{"compound": "Na3CdSbSe4", "space_group": "P21/c", "method": "r²SCAN+rVV10", "effective electron mass at 2° to the c direction [m_0]": 0.21, "CB effective mass me* at 2° from the a* direction [m_0]": 1.4, "electron effective mass along [010] [m_0]": 2.8}
{"compound": "K4AuICl2", "space_group": "P2/m", "method": "r²SCAN+rVV10", "electron effective mass along [010] [m_0]": 0.31, "electron effective mass at 8° from the a axis [m_0]": 0.77, "electron effective mass along a direction 8° from the reciprocal axis c* [m_0]": 2.3}
{"compound": "chromium nitride (CrN2)", "space_group": "P63/mmc", "method": "DFT (r2SCAN)", "ab-plane effective electron mass [m_0]": 1.2, "electron effective mass along c [m_0]": 4.4}
{"compound": "NaLaSiO4", "space_group": "Pnma", "method": "DFT (r2SCAN)", "electron effective mass along [010] [m_0]": 0.67, "electron effective mass along c [m_0]": 0.86, "electron effective mass me* along the a direction [m_0]": 0.93}